DFT results

Pt (platinum), +1.5% uniaxial deformation along [110] | MEAM (force field) | energy relative to the unstrained cell 1.853 meV/atom | uniaxial stress, positive in tension 2.545 GPa
AlSb (aluminium antimonide), +3% uniaxial deformation along [001] | SCAN | energy relative to the unstrained cell 5.072 meV/atom | uniaxial stress, positive in tension 1.914 GPa
zinc-blende AlAs in F-43m, -0.8% biaxial strain in the (110) plane | GFN1-xTB (tight binding) | energy relative to the unstrained cell 1.026 meV/atom | mean in-plane stress, positive in tension -0.956 GPa
SiGe in P$\bar{3}$m1, #164, (0001)-plane biaxial strain: +3% | GFN1-xTB (tight binding) | energy relative to the unstrained cell 20.06 meV/atom | mean in-plane stress, positive in tension 4.366 GPa
c-boron nitride, -2% uniaxial deformation along [110] | SevenNet-0 (machine-learned potential) | energy relative to the unstrained cell 4.705 meV/atom | uniaxial stress, positive in tension -12.85 GPa
wurtzite zinc monosulfide, (0001)-plane biaxial strain: +2.25% | Stillinger-Weber (force field) | energy relative to the unstrained cell 5.701 meV/atom | mean in-plane stress, positive in tension 2.132 GPa
tetragonal platinous sulfide, -0.5% uniaxial deformation along [001] | GGA-PBE | energy relative to the unstrained cell 0.287 meV/atom | uniaxial stress, positive in tension -0.973 GPa
K$_2$Te (dipotassium telluride) in Fm$\bar{3}$m, #225, -1% uniaxial deformation along [001] | PET-OMat-S+D3(BJ) (machine-learned potential) | energy relative to the unstrained cell 0.263 meV/atom | uniaxial stress, positive in tension -0.196 GPa
wurtzite germanium carbide, (0001)-plane biaxial strain: +2% | GFN1-xTB (tight binding) | energy relative to the unstrained cell 11.51 meV/atom | mean in-plane stress, positive in tension 7.168 GPa
Al3NP2 in P3m1, -0.8% biaxial strain in the (11-20) plane | PBEsol+D3(BJ) | energy relative to the unstrained cell 1.427 meV/atom | mean in-plane stress, positive in tension -1.764 GPa
TiSiC$_2$ in P$\bar{4}$m2, #115, (110)-plane biaxial strain: -1.6% | PET-MAD-S 1.6 (machine-learned potential) | energy relative to the unstrained cell 4.514 meV/atom | mean in-plane stress, positive in tension -3.932 GPa
ZnO (zinc monoxide) in F$\bar{4}$3m, #216, (111)-plane biaxial strain: +4.5% | PBE+D3 | energy relative to the unstrained cell 34.08 meV/atom | mean in-plane stress, positive in tension 9.632 GPa